Within PBEsol, Zn<sub>C</sub> in 4H-silicon carbide (4H, C(h) site, charge state +1, 3 unpaired electrons) (remark: its small supercell probably lowers the symmetry; from a small supercell, whose images affect the defect strongly) is found to have a d(Zn–Si) for the 3 closest Si atoms of 2.19 Å, a Zn–Si bond-stretching stiffness for each of the 3 Si atoms closest to Zn of 11.2 eV/Å², a Zn–Si distance (4th nearest Si atom) of 2.20 Å and a bond-stretching force constant k between Zn and its 4th closest Si atom of 10.3 eV/Å².